Formula & System & Functional & Remark & Stable charge q between the valence and conduction band edges of a-In$_{3}$GaZn$_{2}$O$_{8}$ [e] \\
\hline
an O vacancy near the interface of amorphous Al2O3 on amorphous In3GaZn2O8 & 0.4 Å into the amorphous Al2O3 from interface 1, at a site bonded to 3 Al & hybrid DFT (HSE06) & one site in one model; shallow levels aren't counted; a lower structure may be missing & 2 \\
Al replacing In near the interface of an amorphous HfO$_{2}$ layer on amorphous In$_{3}$GaZn$_{2}$O$_{8}$ & 1.5 angstroms inside the In$_{3}$GaZn$_{2}$O$_{8}$ (amorphous) from interface 1 & DFT (r2SCAN) & one site in one model; shallow levels aren't counted & 0.00 \\